Formula	Space group	Theory	Remark	Result
KGe30MoTe8Se24	Cm	r²SCAN+rVV10	the magnetic order is undecided	largest atom-resolved magnetic moment 2.07 μB; net magnetization 0.02 T; ferromagnetic stabilization energy relative to the lowest competing magnetic order 0.0 meV per magnetic atom
trigonal AsFeO₇S	P3̄	r²SCAN+U+rVV10	-	largest atom-resolved magnetic moment 3.92 μB; net magnetization 0.00 T; ferromagnetic stabilization energy relative to the lowest competing magnetic order -7 meV per magnetic atom
hexagonal Ti₂W₃N₆ (titanium tungsten nitride)	P6₃/mcm	r²SCAN	-	largest atom-resolved magnetic moment 0.62 μB; net magnetization 0.20 T; absolute DOS spin polarization at EF 99 %; ferromagnetic stabilization energy relative to the lowest competing magnetic order 13 meV per magnetic atom
CoSc2HfO6	Ibca	r²SCAN+U	the magnetic order is undecided	largest atom-resolved magnetic moment 2.63 μB; net magnetization 0.00 T; ferromagnetic stabilization energy relative to the lowest competing magnetic order -1 meV per magnetic atom